Calculated properties

* tantalum iridium telluride [Pmn2₁, orthorhombic]: r2SCAN+D4 magnetic moment 0.00 μB per atom
* RaNb2O6 [Pbam]: r2SCAN computed band gap 3.06 eV
* Sr2Te [R-3m]: vdW-DF3-opt2 magnetic moment 0.00 μB per atom
* GaAl31Sb16P16 [C2]: HSEsol magnetic moment 0.00 μB per atom
* MgCu₄In (100) [F4̄3m, cubic], slab: large: RPBE adsorption energy of OH by RPBE -0.60 eV
* Tm₅Pt₄ [Pnma, orthorhombic]: r2SCAN formation energy -1.33 eV per atom
* Zr₃Cu₄Si₂ (213̄0) [P6̄2m, hexagonal]: r2SCAN surface energy 2.10 J/m²
* spinel zinc gallate, neutral gallium monovacancy (V_Ga): r2SCAN change of the net moment by a vacancy 1 μB
* Mo₃N₂ (101̄4) [R3̄m, rhombohedral]: r2SCAN surface energy 2.75 J/m²
* AgAl₅ [P3̄m1, trigonal]: r2SCAN formation energy 0.00 eV per atom
* ScMn₆Sn₄Ge₂ [P6/mmm, hexagonal]: r2SCAN formation energy -0.21 eV per atom
* Na₄TeO₅ [P1̄, triclinic]: HSE06 computed band gap 4.02 eV
* Pd₇InGe₂ (105) [I4/mmm, tetragonal]: r2SCAN work function 4.47 eV
* Sr3Fe2(SeO3)6 [R-3c]: r2SCAN+U largest atomic moment 4.05 μB, magnetisation 0.00 T, lead of parallel spins over the best other order -5 meV per magnetic atom
* ZrMnFe [Amm2, orthorhombic]: r2SCAN density 7.16 g/cm³, energy above competing phases 44 meV/atom, cohesive energy 4.67 eV/atom, states at Fermi level 0.60 per eV per atom
* chalcopyrite silver aluminium selenide (110): r2SCAN surface energy 0.42 J/m²
* ZrNCl [R-3m]: the RPA on parting layers (on PBEsol's orbitals, with r2SCAN+D4's spacing and relaxation) exfoliation energy by the RPA 11.3 meV/Å²
* K₃Ir₂Zn₇ [I4/mmm, tetragonal]: r2SCAN+rVV10 elongation of the equilibrium shape 1, flatness of the equilibrium shape 2.833, share of the equilibrium shape on its main form of face 60 %, mean surface energy of the equilibrium shape 0.43 J/m², formation energy of a 5 nm particle 0.110 eV per atom
* ordered Hg₀.₈Cd₀.₂Te₀.₂Se₀.₈ [I4̄m2, tetragonal], neutral tellurium monovacancy (V_Te), Te-rich: r2SCAN+rVV10 formation energy 1.13 eV
* FeSi₂₃O₄₈ [C2, monoclinic]: r2SCAN shear modulus 41 GPa, Young's modulus 91 GPa
* Hf₆IrN₄ [Cmcm, orthorhombic]: r2SCAN formation energy -1.64 eV per atom
* Ba₅(BO₃)₃(CN) [C222₁, orthorhombic], (001) surface plane: r2SCAN surface energy 0.65 J/m²
* BaAl2O4 [P6322]: r2SCAN bulk modulus 94 GPa
* Ni₁₆ScTi₇O₃₂ [P4̄3m, cubic]: HSE06 density 5.23 g/cm³, energy above competing phases 30 meV/atom